{"formula": "LuInO3", "sg": "P63cm", "xc": "PBE0", "formation energy [eV per atom]": -2.7}
{"formula": "monoclinic antimony telluride iodide (SbTeI)", "sg": "C2/m, #12", "xc": "r2SCAN with independent particles and HSE06's gap, where absorption reaches 1 per μm", "remark": "by direct transitions alone, 0.42 eV above the indirect gap", "photon energy at which absorption reaches 1 per μm [eV]": 1.61}
{"formula": "orthorhombic CuBiSe", "sg": "Pmn2₁, #31", "xc": "r²SCAN", "density [g/cm³]": 8.66, "energy above competing phases [meV/atom]": 116, "cohesive energy [eV/atom]": 3.02, "states at Fermi level [per eV per atom]": 0.28}
{"formula": "cubic Ti₃HfN₄", "sg": "Pm-3m, #221", "xc": "r2SCAN, from the Fermi surface", "mean plasma frequency [eV]": 7.35}
{"formula": "orthorhombic InLi₅S₄", "sg": "Pmmn, #59", "xc": "r2SCAN+rVV10", "density [g/cm³]": 2.43, "energy above competing phases [meV/atom]": 31, "cohesive energy [eV/atom]": 3.63}
{"formula": "triclinic CuGd₃O₆", "sg": "P-1, #2", "xc": "r2SCAN+U, with HSE06's ε∞", "highest vibration at Γ, with the longitudinal shift [cm⁻¹]": 673}
{"formula": "rhombohedral magnesium metagermanate (MgGeO₃)", "sg": "R-3, #148", "case": "temperature: 300, mass of: Mg, mass: 65.4", "xc": "Boltzmann equation in PET-MAD, on a structure that the potential relaxed and DFT didn't, with Mg's mass set to 65.4", "share of the lattice thermal conductivity that is tunnelling between modes at 300 K by the Boltzmann equation in a learned potential, with one element's mass changed [%]": 2.47, "share of the heat-carrying phonons' scattering that is by four-phonon collisions at 300 K by the Boltzmann equation in a learned potential, with one element's mass changed [%]": 3.0, "free path beyond which half of the heat is carried at 300 K by the Boltzmann equation in a learned potential, with one element's mass changed [nm]": 69.1, "lattice thermal conductivity along a at 300 K by the Boltzmann equation in a learned potential, with one element's mass changed [W/(m K)]": 15.75, "lattice thermal conductivity along b at 300 K by the Boltzmann equation in a learned potential, with one element's mass changed [W/(m K)]": 15.75, "lattice thermal conductivity along c at 300 K by the Boltzmann equation in a learned potential, with one element's mass changed [W/(m K)]": 13.68}
{"formula": "Ti₂LiO₄ spinel(100)", "xc": "r²SCAN", "work function [eV]": 2.6}